{"compound": "IrO2 (iridium oxide)", "space_group": "P42/mnm", "system": "Pd impurity, chemical potentials bounded by the elemental phases or spontaneous vacancy formation, competing compounds not considered", "method": "r²SCAN", "remark": "this method missed its lab check; this route is in doubt", "activation energy for Ir-vacancy-mediated diffusion at equilibrium under Ir-rich conditions, referenced to the most stable site [eV]": 8.38, "equilibrium Ea for Ir-vacancy-assisted diffusion from the ground-state site, O-rich [eV]": 5.53}